1. Al2InP3 (P3m1), (11-20) surface plane, 7.9 Å film: PBEsol surface energy 0.83 J/m²
2. CdLi3 (Fm-3m), (110) surface plane, 7.0 Å film: PET-OMat-S (machine-learned potential) surface energy 0.57 J/m²
3. SnSi2 (I41/amd), (110) surface, 8.7 Å film: PBE (remark: doubtful: it includes the strain energy of another functional's geometry) surface energy 0.89 J/m²
4. AlIn2P2As (Cm), (010) surface plane, 4.1 Å film: SCAN (remark: doubtful: it includes the strain energy of another functional's geometry) surface energy 0.61 J/m²
5. CdTe (cadmium(II) telluride), (110) surface plane, 6.9 Å film: PBEsol surface energy 0.29 J/m²
6. ZrRuP (zirconium ruthenium phosphide) (Pnma), (001) surface plane, 7.3 Å film: PBE (remark: doubtful: it includes the strain energy of another functional's geometry) surface energy 2.43 J/m²
7. Fe2YB2 (I4/mmm), (100) surface plane, 5.4 Å film: PET-OMat-S (machine-learned potential) surface energy 2.48 J/m²
8. Al2Ti (Cmmm), (010) surface plane, 6.1 Å film: MEAM (force field) surface energy 1.93 J/m²
9. ordered Sn0.5Ge0.5S (Cm), (010) surface plane, 7.9 Å film: PET-OMAD-S (machine-learned potential) surface energy 0.24 J/m²
10. TiAu4 (I4/m), (110) surface, 9.1 Å film: WC (remark: doubtful: it includes the strain energy of another functional's geometry) surface energy 1.43 J/m²
11. Y2Si3N4O3 (P-421m), (100) surface, 7.6 Å film: r2SCAN (remark: doubtful: it includes the strain energy of another functional's geometry) surface energy 2.73 J/m²
12. Fe2CaPAs (I4mm), (100) surface plane, 3.9 Å film: PBEsol surface energy 1.67 J/m²
13. LaTaO4 (Cmc21), (010) surface, 15.0 Å film: vdW-DF-C09 (remark: doubtful: it includes the strain energy of another functional's geometry) surface energy 1.02 J/m²
14. ordered GaP0.2As0.8 (R3m), (11-20) surface plane, 8.1 Å film: LDA (remark: doubtful: it includes the strain energy of another functional's geometry) surface energy 0.81 J/m²
15. AlAg (I4_1/amd), (001) surface plane, 6.3 Å film: EAM (force field) surface energy 0.99 J/m²
16. alpha-ZrSi (Pnma), (100) surface, 14.0 Å film: PET-OMAD-S (machine-learned potential) surface energy 2.37 J/m²
17. MnFe2Co2 (C2/m), (001) surface, 4.4 Å film: PET-OMat-S (machine-learned potential) surface energy 2.75 J/m²
18. C14 Al2Hf, (10-10) surface plane, 13.5 Å film: r2SCAN surface energy 1.85 J/m²
19. AlBN2 (P3m1), (11-20) surface plane, 10.0 Å film: PBE (remark: doubtful: it includes the strain energy of another functional's geometry) surface energy 0.81 J/m²
20. ilmenite-type magnesium metastannate (R-3), (11-20) surface plane, 5.3 Å film: revPBE+D3(BJ) (remark: doubtful: it includes the strain energy of another functional's geometry) surface energy 1.76 J/m²
21. FePd (iron palladium) (R-3m), (11-20) surface plane, 9.3 Å film: LDA (remark: doubtful: it includes the strain energy of another functional's geometry) surface energy 2.39 J/m²
22. ZrRu2 (P63/mmc), (10-10) surface, 13.3 Å film: PBE (remark: doubtful: it includes the strain energy of another functional's geometry) surface energy 2.57 J/m²
23. Si3As3N (P63/m), (0001) surface, 9.6 Å film: PBE+D3 (remark: doubtful: it includes the strain energy of another functional's geometry) surface energy 0.16 J/m²
24. alpha-elemental bismuth, (11-20) surface plane, 6.8 Å film: PBEsol surface energy 0.49 J/m² [experiment: Bi (phase not stated): mean surface energy = 0.55 J/m² (523 K)]